{"compound": "Sr3ZnS4", "space_group": "R3m", "method": "r²SCAN+rVV10", "formation energy [eV per atom]": -1.98}